Computed values

formula	space group	case	theory	remark	result
HfZrSnN	P-6m2	-	LAK	-	D(E) averaged from about 0.2 eV below to about 0.2 eV above E_F 0.399 states/eV per atom
Ti2V2NiZn	I-4m2	-	r²SCAN+rVV10	doubtful: the cell and its end members may not have kept one structure	energy relative to the composition-weighted average of Ti4NiZn and V4NiZn in their P4/mmm forms 89.46 meV/atom
MgScCu4	F-43m	uniaxial [111] strain of +2%	SevenNet-l3i5 (machine-learned potential)	-	strain-induced change in total energy 2.066 meV/atom; applied uniaxial stress (σ > 0 for tension) 2.247 GPa
Cu2InAlS4	I-42m	uniaxial [001] strain of -4.5%	PET-OMAD-S (machine-learned potential)	-	strain-induced change in total energy 5.499 meV/atom; applied uniaxial stress (σ > 0 for tension) -1.993 GPa
CaPbHf2O6	Imm2	(100) plane strained biaxially by +2%	r2SCAN meta-GGA	-	calculated E_g (direct) 3.853 eV
CoMo3	Immm	uniaxial [001] strain of +1%	HSE06 hybrid DFT	-	average volume per atom 14.7 Å3/atom
B2NP	Pmn21	-	GGA-PBEsol	-	ΔH_f -0.42 eV/atom
LiSr2AgP2	P-6m2	-	GGA-PBEsol	doubtful	static dielectric constant 24.8